First-principles data

amorphous InGaZnO4, Zn atom (neighbours O at 1.94, 1.95, 1.97 and 2.05 Å; nearest metal Ga at 3.07 Å; 2.74 Å from the defect) at interstitial H (charge 0; as H on metal; nearest metals Zn at 1.8 Å, Zn at 2.7 Å, Ga at 3.0 Å, Ga at 3.3 Å and Ga at 3.3 Å)
functional: HSE06 on r²SCAN geometries
remark: a learned potential made the glass; this form is never the stable one in HSE06
net s spin on the atom (in its PAW sphere): -0.001 electrons
net p spin on the atom (in its PAW sphere): -0.002 electrons
net d spin on the atom (in its PAW sphere): 0.001 electrons

missing N atom near the interface of a Si4O5N2 film on Si(001), 4.1 Å from interface 1 in a-Si4O5N2, coordinated by 3 Si
functional: HISS
remark: one site in one model; a metastable level in HSE06; the defect moves or rebonds away from this site; the same calculation in HSE06 missed its lab check
transition level above valence band of Si (0/-1): 1.07 eV

ligand-dissociation step Mo(cyclo[CCHCHCHCH])(CO)2(NO)* ⟶ Mo(CO)2(NO)* + cyclo[CCHCHCHCH]* at the Mo(111) surface
functional: RPBE//rev-vdW-DF2
remark: this method puts whole depositions too far uphill
reaction energy (each species adsorbed separately): -0.56 eV

NiSi in Pnma, point defect Cl_i, most stable site, Cl takes a site of Si and pushes that atom out, Cl next to 6 Ni and 3 Si, one Si atom moved from its own site to a site of Ni, host Ni displaced off the lattice sites
functional: r²SCAN
vibrational energy ħω of Cl in the fixed host (lowest of three modes): 20 meV
vibrational energy ħω of Cl in the fixed host (middle of three modes): 21 meV
vibrational energy ħω of Cl in the fixed host (highest of three modes): 26 meV

an N dangling bond (backed by three Ga) with added F near the interface of Al2O3 on GaN(0001), 1.3 Å into the GaN from interface 2, the N face, (000-1), of GaN against Al2O3
functional: HSE
remark: one site in one model; a lower structure may be missing; the passivant doesn't stay bonded at the defect; the defect moves or rebonds away from this site; this method missed its lab check
transition level above valence band of GaN (0/-1): 1.46 eV
transition level above valence band of GaN (-1/-2): 1.97 eV

thermal ALD of Ru on Ru(10-15) from Ru(CH2CHCHCH2)(PhEt), then O2, doses: 10 Pa for 2 s then 100 Pa for 10 s, with 5 s purges, PhEt: ethylbenzene
functional: a mean-field microkinetic model on rev-vdW-DF2 (worse than guessing on published processes)
remark: this model missed its lab check; every site acts as a step edge in the model; the precursor already loosens a ligand as it lands; the model has no sink for the precursor's carbon, so any that stays limits growth; saturation is unsure, as dense layers rebuild the surface; no growth of Ru, with solid RuO2 favoured; that may be false, as this functional puts deposition too far uphill
net Ru growth per cycle (100 °C): 0.00 atoms/nm²

12-formula-unit rutile TiO2 cell containing 3 Ga in place of Ti and 1 more in interstitial positions, most stable ordering identified (P1), optimized at zero stress, undistorted rutile axes labeled so that a ≤ b
functional: GGA-PBEsol
remark: not checked against measurements; the rutile cell can't hold a distortion that may lower it; undoped rutile TiO2 comes out much too soft; includes local shifts around the defects
mean polar displacement of Ti along a: 0.026 Å
mean polar displacement of Ti along b: 0.001 Å
mean polar displacement of Ti along c: 0.036 Å
ionic polarization from formal charges: 6.7 μC/cm²

beta-Ga2O3 in C2/m, point defect Cd_Ga, charge state -1, at the Ga site coordinated by 6 O at 1.94–2.07 Å
functional: r²SCAN
Bader charge of O (one atom 3.2 Å from the defect's centre): -1.30 e
Bader charge of Ga (mean over 2 atoms 3.3 Å from the defect's centre): 1.90 e
Bader charge of Ga (one atom 3.4 Å from the defect's centre): 1.91 e